Calculated properties

[RPBE] a single Ni adatom on Al(100) (remark: the same calculation in r2SCAN+rVV10 missed its lab check on metal adatoms; the adatom is metastable, as it's lower once it enters or rearranges the surface): energy change on adsorbing an isolated atom on the surface (negative if bound) = -4.840 eV
[rev-vdW-DF2] a single Os adatom on graphene (remark: the same calculation in r2SCAN+rVV10 missed its lab check on metal adatoms): energy change on adsorbing an isolated atom on the surface (negative if bound) = -1.162 eV